Calculated properties

Crystal & Space group & Case & Method & Energy separation between the iron acceptor level and the closer band edge [eV] \\
\hline
CuMgGa2Si3BN8 & No. 7 & iron atom occupying a gallium lattice site & derived from HSE06, and from the study of a defect (r²SCAN, against HSE06's band edges) & 1.75 \\